Calculated properties

Q: What does PBE+D3(BJ) give for Mo₄Se₅S₃ [#8]?
A: The volume is 18.8 Å³ per atom.

Task: estimate the PET-MAD-S 1.6 (machine-learned potential) result for PdCoOSe [R3m].
Answer: volume 13.8 Å³ per atom

Q: What does DFT-PBE give for Sr2AgO4 [I4/mmm]?
A: The volume is 15.0 Å³ per atom.

Task: estimate the PBE+D4 result for SrBaK₅Sb₃ [#119].
Answer: volume 43.4 Å³ per atom

Q: What does LAK give for Al₃BP₄ [#215]?
A: The volume is 18.4 Å³ per atom.

Task: estimate the PET-OMAD-S+D3(BJ) (machine-learned potential) result for Ga₂Al₂In₄S₃Se₅ [#6].
Answer: volume 24.2 Å³ per atom

Task: estimate the DFT-PBEsol result for KCsBr₂ [#164].
Answer: volume 40.2 Å³ per atom

Task: estimate the MACE-MPA-0 (machine-learned potential) result for Sn₂GeCSi₄O₁₆ [#5].
Answer: volume 15.0 Å³ per atom

Q: What does PET-MAD-S 1.6+D3(BJ) (machine-learned potential) give for MoSSe [#6]?
A: The volume is 19.3 Å³ per atom.

Q: What does PET-OMAD-S+D3(BJ) (machine-learned potential) give for SnZnBr₆ [#146]?
A: The volume is 26.9 Å³ per atom.

Q: What does PET-MAD-S 1.6 (machine-learned potential) give for Al₂GaN₃ [#8]?
A: The volume is 10.7 Å³ per atom.

Q: What does DFT-PBE give for Ni3In2Bi2 [C2/m]?
A: The volume is 19.9 Å³ per atom.

Q: What does DFT-PBE give for BiCs₃SbBr₉ [#156]?
A: The volume is 41.5 Å³ per atom.

Task: estimate the RPBE result for TaNbN2 [Pc].
Answer: volume 11.1 Å³ per atom

Q: What does DFT-PBEsol give for Ba2Si3Ge [Imm2]?
A: The volume is 25.4 Å³ per atom.

Task: estimate the SevenNet-l3i5+D3(BJ) (machine-learned potential) result for AlGa₃Mg₂O₈ [#166].
Answer: volume 10.3 Å³ per atom